DFT results

We ran r²SCAN on an O atom (bonded to 2 In and 1 Ga; 2.93 Å from the defect) at an O vacancy (charge +2; the missing O was bonded to 2 In and 1 Zn; nearest metals Zn at 2.2 Å, In at 2.6 Å, In at 2.6 Å, Zn at 2.9 Å and In at 3.1 Å) in amorphous In-Ga-Zn oxide (In:Ga:Zn = 3:1:2) (remark: not checked against measurements; a learned potential made the glass; without the cell's charged background, about 0.2 eV higher per unit of positive charge; with the core hole its sign may differ) and found that its initial-state O 1s binding-energy shift (relative to its element's mean in the defect-free film) is -0.30 eV and its initial-state O 1s binding-energy shift (relative to the same atom without the defect) is 0.37 eV.